First-principles data

With r2SCAN+rVV10 on rev-vdW-DF2 geometries, we obtain for an ordered monolayer of the phosphonic acid C11H25O3P (R-PO(OH)2 → RPO3H* + H*, R = undecyl, H* on a surface anion) on clean TiO2 anatase (101) (5.17 molecules per square nanometre, with 2 in the computational cell) (remark: not checked against measurements; protons moved, so the layer isn't quite the equation's product) a per-molecule reaction energy ΔE_r (from the uncoated surface and gaseous reactant, ΔE_r < 0 favorable) of -2.94 eV. Calculations on an ordered monolayer of the silanetriol C12H25F3O3Si (O-H* + R-Si(OH)3 → O-Si(OH)2R* + H2O, R = 12,12,12-trifluorododecyl) on hydroxylated α-Al2O3(0001) slab with 15.3 bridging OH per nm² of surface (3.41 molecules per square nanometre, with 2 in the computational cell) with BEEF-vdW on rev-vdW-DF2 geometries (remark: not checked against measurements; the silanes aren't cross-linked) yield a per-molecule reaction energy ΔE_r (from the uncoated surface and gaseous reactant, ΔE_r < 0 favorable) of -0.78 eV. With r2SCAN+rVV10 on rev-vdW-DF2 geometries, we obtain for an ordered monolayer of the silanetriol C6H7F9O3Si (O-H* + R-Si(OH)3 → O-Si(OH)2R* + H2O, R = 1H,1H,2H,2H-perfluorohexyl) on α-cristobalite SiO2(101) (4.9 single silanols/nm²) (2.45 molecules per square nanometre, with 1 in the computational cell) (remark: not checked against measurements; the silanes aren't cross-linked) a per-molecule reaction energy ΔE_r (from the uncoated surface and gaseous reactant, ΔE_r < 0 favorable) of -1.28 eV. Calculations on an ordered monolayer of the phosphonic acid C12H11O3P (R-PO(OH)2 → RPO3H* + ½ H2, R = biphenyl-4-yl) on bare (110)-oriented molybdenum surface (3.58 molecules per square nanometre, with 1 in the computational cell) with optB88-vdW on rev-vdW-DF2 geometries (remark: not checked against measurements) yield a per-molecule reaction energy ΔE_r (from the uncoated surface and gaseous reactant, ΔE_r < 0 favorable) of -3.71 eV. Calculations on an ordered monolayer of the phosphonic acid C8H19O3P (R-PO(OH)2 → RPO3* + H2, R = octyl) on bare (0001)-oriented ruthenium surface (4.54 molecules per square nanometre, with 2 in the computational cell) with r2SCAN+rVV10 on rev-vdW-DF2 geometries (remark: not checked against measurements) yield a per-molecule reaction energy ΔE_r (from the uncoated surface and gaseous reactant, ΔE_r < 0 favorable) of -2.75 eV and a Φ_bare of 5.16 eV. Calculations on an ordered monolayer of the phosphonic acid C11H26NO3P (R-PO(OH)2 → RPO3H* + H*, R = 11-aminoundecyl, H* on a surface anion) on pristine m-HfO2(-111) (2.29 molecules per square nanometre, with 1 in the computational cell) with BEEF-vdW on rev-vdW-DF2 geometries (remark: not checked against measurements; protons moved, so the layer isn't quite the equation's product) yield a per-molecule reaction energy ΔE_r (from the uncoated surface and gaseous reactant, ΔE_r < 0 favorable) of -3.69 eV. With optB88-vdW on rev-vdW-DF2 geometries, we obtain for an ordered monolayer of the phosphonic acid C2H7O3P (R-PO(OH)2 → RPO3H* + ½ H2, R = ethyl) on unfunctionalized TiN(100) (4.48 molecules per square nanometre, with 2 in the computational cell) (remark: not checked against measurements) a per-molecule reaction energy ΔE_r (from the uncoated surface and gaseous reactant, ΔE_r < 0 favorable) of -3.45 eV. Calculations on an ordered monolayer of the carboxylic acid C13H10O2 (R-COOH → RCOO* + H*, R = biphenyl-4-yl, H* on a surface anion) on bare Cu2O(111) (3.23 molecules per nm², 1 per cell) with optB88-vdW on rev-vdW-DF2 geometries (remark: not checked against measurements; a non-stoichiometric surface may be more stable; protons moved, so the layer isn't quite the equation's product; includes a rearrangement of the surface) yield a per-molecule reaction energy ΔE_r (from the uncoated surface and gaseous reactant, ΔE_r < 0 favorable) of -2.47 eV.